gas-phase dissociation W(CF3)F5⁺ (rearranged) → W(CF3)F4⁺ (rearranged) + F by ωB97M-V//ωB97X-D3(BJ) (remark: not checked against measurements) → dissociation energy at 0 K 4.24 eV
gaseous AuBr3, name: gold tribromide by PBE0-D3(BJ)//ωB97X-D3(BJ) (remark: not checked against measurements) → vertical ionization energy 9.82 eV, adiabatic ionization energy (the cation is rearranged) 9.08 eV, vertical electron affinity 4.00 eV, adiabatic electron affinity 4.34 eV, anion vertical detachment energy 4.54 eV